NaLiHfWO6 (R3) was studied in HSEsol (remark: doubtful: it includes the strain energy of another functional's geometry), where its ΔH_mix relative to Li2HfWO6 (R3) and Na2HfWO6 (R3) equals 21.21 meV/atom.